substitution step from [WO2F3(H2O)]⁻ to [WOF4(OH)]⁻ in water (HF consumed, H2O released) by DLPNO-CCSD(T)/CBS//B3LYP-D4 plus ωB97M-V/SMD solvation with no outer waters (remark: not checked against measurements, and ωB97M-V/SMD's mean absolute error on binding constants is 8.1 log units) -> log K at 25 °C -0.5
the aqueous equilibrium [PtCl5(OH)]²⁻ + Cl⁻ + H⁺ ⇌ [PtCl6]²⁻ + H2O by ωB97M-V/SMD//B3LYP-D4 with 12 explicit outer waters (remark: not checked against measurements, and ωB97M-V/SMD's mean absolute error on binding constants is 1.8 log units) -> log K at 25 °C 4.8, ΔG° of reaction at 25 °C -27.2 kJ/mol
substitution step from [SiO(OH)3]⁻ to [Si(C6H4O2)(OH)3]⁻ in water (C6H6O2 consumed, H2O released), ligand, in any protonation state: catecholate by r²SCAN-D4/SMD//B3LYP-D4 with 12 explicit outer waters (remark: not checked against measurements, and ωB97M-V/SMD's mean absolute error on binding constants is 1.8 log units) -> log K at 25 °C -0.5
aqueous equilibrium [Ti(OH)4(H2O)2] + H3P2O7⁻ + H⁺ ⇌ [TiO(H2P2O7)(H2O)3] + 2 H2O, ligand, in any protonation state: pyrophosphate by ωB97M-V/SMD//B3LYP-D4 with 12 explicit outer waters (remark: not checked against measurements, and ωB97M-V/SMD's mean absolute error on binding constants is 1.8 log units; a species often fell apart among outer waters) -> log K at 25 °C 13.3, ΔG° of reaction at 25 °C -75.9 kJ/mol
proton-assisted ligand exchange of aqueous [TiCl3(OH)(H2O)2] with Cl⁻ ([TiCl3(OH)(H2O)2] + Cl⁻ + H⁺ ⇌ [TiCl4(H2O)2] + H2O) by ωB97M-V/C-PCM//B3LYP-D4 with no outer waters and a literature proton hydration energy (remark: not checked against measurements, and ωB97M-V/SMD's mean absolute error on binding constants is 8.1 log units) -> log K at 25 °C -6.5
reaction [WO4]²⁻ + C3H4O4 ⇌ [WO2(C3H2O4)(OH)2]²⁻ in aqueous solution, ligand, in any protonation state: malonate by r²SCAN-D4/SMD//B3LYP-D4 with 12 explicit outer waters (remark: not checked against measurements, and ωB97M-V/SMD's mean absolute error on binding constants is 1.8 log units) -> log K at 25 °C 6.2
reaction of [Hf(HO2)(OH)3(H2O)2] with H2O2 in water to give [Hf(HO2)2(OH)2(H2O)2] and H2O, ligand, in any protonation state: peroxide by PBE0-D3(BJ)/SMD//B3LYP-D4 with 12 explicit outer waters (remark: not checked against measurements, and ωB97M-V/SMD's mean absolute error on binding constants is 1.8 log units) -> log K at 25 °C 0.3
the aqueous equilibrium [Hf(OH)6]²⁻ + HF ⇌ [HfF(OH)5]²⁻ + H2O by DLPNO-CCSD(T)/CBS//B3LYP-D4 plus ωB97M-V/SMD solvation with no outer waters (remark: not checked against measurements, and ωB97M-V/SMD's mean absolute error on binding constants is 8.1 log units) -> log K at 25 °C 13.7
aqueous-phase complexation reaction Ge(C2O4)(OH)2(H2O)2 + C2H2O4 ⇌ Ge(C2O4)2(H2O)2 + 2 H2O, ligand, in any protonation state: oxalate by ωB97M-V/SMD//B3LYP-D4 with no outer waters (remark: not checked against measurements, and ωB97M-V/SMD's mean absolute error on binding constants is 8.1 log units) -> log K at 25 °C 3.2, ΔG° of reaction at 25 °C -18.2 kJ/mol
proton-assisted ligand exchange of aqueous [MoCl(OH)3(H2O)2] with Cl⁻ ([MoCl(OH)3(H2O)2] + Cl⁻ + H⁺ ⇌ [MoOCl2(H2O)3] + H2O) by PBE0-D3(BJ)/SMD//B3LYP-D4 with no outer waters and a literature proton hydration energy (remark: not checked against measurements, and ωB97M-V/SMD's mean absolute error on binding constants is 8.1 log units) -> log K at 25 °C 7.1
aqueous ligand exchange reaction [SiF4(OH)2]²⁻ + HF → [SiF5(OH)]²⁻ + H2O by ωB97M-V/C-PCM//B3LYP-D4 with no outer waters (remark: not checked against measurements, and ωB97M-V/SMD's mean absolute error on binding constants is 8.1 log units) -> log K at 25 °C 12.3
reaction [MoO3(C2H3O2)(OH)]²⁻ + C2H4O2 ⇌ [MoO3(C2H3O2)2(H2O)]²⁻ in aqueous solution, ligand, in any protonation state: acetate by LC-ωPBE-D3(BJ)/SMD//B3LYP-D4 with no outer waters (remark: not checked against measurements, and ωB97M-V/SMD's mean absolute error on binding constants is 8.1 log units) -> log K at 25 °C 0.8